trigonal Mn31Si12 (P321, trigonal) by r2SCAN => computed band gap 0.00 eV
monoclinic La4Sb2O (P21/m, monoclinic) by r2SCAN+rVV10 => computed band gap 0.00 eV
BaCeO2Cl (P4mm) by HSE06 => computed band gap 2.39 eV
orthorhombic Ba2PoF8 (Imm2, orthorhombic) by HSE06 => computed band gap 6.38 eV
rhombohedral Rb3Pr3ZrS8 (R-3m, rhombohedral) by HSE06 (remark: 4f levels left out) => computed band gap 2.71 eV
Zr5CuAl2 (Pbam) by r2SCAN => computed band gap 0.00 eV
orthorhombic MgIn2O4 (Imma, orthorhombic) by GW (G0W0@r2SCAN) => computed band gap 3.52 eV
triclinic K3Nd(C2O4)3·3H2O (P-1, triclinic) by r2SCAN+rVV10 (remark: 4f levels left out) => computed band gap 3.60 eV